DFT results

Crystal, Symmetry, Case, Theory, Remark, Result
ordered Hf0.5Zr0.5VSe4, P2/m, external pressure of 1 GPa, r2SCAN+D3(BJ), -, density of states N(E) averaged over approximately EF ± 0.4 eV 0.385 states/eV per atom; spin polarisation in the vicinity of the Fermi level 66.22 %; largest local spin magnetic moment μ_spin 1.458 Bohr magnetons
tungsten(VI) sulfide (WS3), P-421m, -, DFT (PBEsol), -, density of states N(E) averaged over approximately EF ± 0.4 eV 0.530 states/eV per atom
NiCoCr6Mo2Nb2, P2/m, -, DFT-LDA, -, density of states N(E) averaged over approximately EF ± 0.4 eV 1.211 states/eV per atom
Lu6P2SbAs3, Cm, -, HSE06 hybrid DFT, -, density of states N(E) averaged over approximately EF ± 0.4 eV 0.094 states/eV per atom
W5Si3, I4/mcm, -, HSE06 hybrid DFT, -, density of states N(E) averaged over approximately EF ± 0.4 eV 0.436 states/eV per atom
Zn4CuIr3, Cmmm, -, DFT (PBEsol), doubtful: it relaxed to a cell whose proportions differ from the given one's by over 8%, density of states N(E) averaged over approximately EF ± 0.4 eV 0.438 states/eV per atom; E − E(I4/mmm ordering) -1.023 meV per atom
Pt3Ti2S5Se5, P3m1, -, GFN1-xTB (tight binding), doubtful: it relaxed to a cell whose proportions differ from the given one's by over 8%, density of states N(E) averaged over approximately EF ± 0.4 eV 1.065 states/eV per atom
Al9NiRu2Ta4, P4mm, "(001)-plane biaxial strain: -4.5%, cell clamped out of plane", DFT (PBEsol), -, density of states N(E) averaged over approximately EF ± 0.4 eV 0.609 states/eV per atom; strain energy per atom 78.88 meV per atom; direction-averaged in-plane stress σip (positive for tension) -21.06 GPa
Pt4Cr, P-1, -3.6% biaxial strain parallel to (100), DFT-LDA, -, density of states N(E) averaged over approximately EF ± 0.4 eV 1.157 states/eV per atom; largest local spin magnetic moment μ_spin 1.966 Bohr magnetons
CdI2-type vanadium(IV) telluride, -, antiferromagnetic order between adjacent (10-10) planes, rev-vdW-DF2, -, density of states N(E) averaged over approximately EF ± 0.4 eV 0.829 states/eV per atom; largest local spin magnetic moment μ_spin 1.026 Bohr magnetons; ΔE with respect to the FM-initialized state -0.71 meV per V atom
CoW4MoTa6, Imm2, -, WC, -, density of states N(E) averaged over approximately EF ± 0.4 eV 0.659 states/eV per atom
Co5FeGe3, P63/mcm, -, WC, -, density of states N(E) averaged over approximately EF ± 0.4 eV 1.032 states/eV per atom; spin polarisation in the vicinity of the Fermi level -25.89 %; largest local spin magnetic moment μ_spin 2.342 Bohr magnetons
TaMoCo8Al2, P3m1, -, DFT-LDA, -, density of states N(E) averaged over approximately EF ± 0.4 eV 1.337 states/eV per atom; spin polarisation in the vicinity of the Fermi level -4.51 %; largest local spin magnetic moment μ_spin 0.495 Bohr magnetons
Ti3Y5N8, R-3m, "C2/m configuration, 50% heteroatomic pairs", DFT-LDA, -, density of states N(E) averaged over approximately EF ± 0.4 eV 0.285 states/eV per atom
NiTiHf, Pnma, -, optB88-vdW, "doubtful: the average over energy may be far from the value at the Fermi level itself, and can even change the other way", density of states N(E) averaged over approximately EF ± 0.4 eV 1.021 states/eV per atom
U4Te3O4, I4/mmm, -, HSE06 hybrid DFT, doubtful, density of states N(E) averaged over approximately EF ± 0.4 eV 0.460 states/eV per atom; spin polarisation in the vicinity of the Fermi level 96.91 %
NiCoCr6Nb2Ti2, P2/m, -, HSE06 hybrid DFT, -, density of states N(E) averaged over approximately EF ± 0.4 eV 0.813 states/eV per atom
ordered HfSe1.75Te0.25, P3m1, "(0001)-plane biaxial strain: -4.5%, cell clamped out of plane", DFT-LDA, -, density of states N(E) averaged over approximately EF ± 0.4 eV 0.199 states/eV per atom
ordered Hf0.25Zr0.75CoPdIn, P-43m, constrained to the HfZr3Co4Ni4In4 lattice, DFT-LDA, -, density of states N(E) averaged over approximately EF ± 0.4 eV 0.767 states/eV per atom; spin polarisation in the vicinity of the Fermi level -6.62 %; largest local spin magnetic moment μ_spin 0.458 Bohr magnetons
Sn2InAuNi8, P3m1, -, r2SCAN meta-GGA, -, density of states N(E) averaged over approximately EF ± 0.4 eV 0.824 states/eV per atom
W2Al2O7, C2/m, constrained to the Al2Hf2O7 lattice, TASK, -, density of states N(E) averaged over approximately EF ± 0.4 eV 0.458 states/eV per atom
Ge3Sb2Se3Te3, R3m, -, vdW-DF-C09, -, density of states N(E) averaged over approximately EF ± 0.4 eV 0.218 states/eV per atom
GaCu3Pd4, Pmmm, -, rMS-RPBEl, -, density of states N(E) averaged over approximately EF ± 0.4 eV 0.269 states/eV per atom
Sn2InCu12, I4/m, -, WC, -, density of states N(E) averaged over approximately EF ± 0.4 eV 0.260 states/eV per atom